Simulation summary

At the r2SCAN+rVV10 level, Cs4CdTe3 (space group P213) shows a density of 4.41 g cm⁻³, a decomposition energy (negative if stable) of 48 meV per atom and a cohesive energy of 2.61 eV per atom.
According to r²SCAN, LiCuSe (space group F4̄3m, No. 216) has a density of 5.08 g cm⁻³, a decomposition energy (negative if stable) of 49 meV per atom and a cohesive energy of 3.41 eV per atom.
At the r2SCAN+rVV10 level, InSCl (space group P3m1, No. 156) shows a density of 3.65 g cm⁻³, a decomposition energy (negative if stable) of 94 meV per atom and a cohesive energy of 3.33 eV per atom.
At the r²SCAN level, Zr₃TiBe₂B₆ (space group P6/mmm, No. 191) shows a density of 5.32 g cm⁻³, a decomposition energy (negative if stable) of 31 meV per atom, a cohesive energy of 6.39 eV per atom and a DOS(E_F) of 0.24 per eV per atom.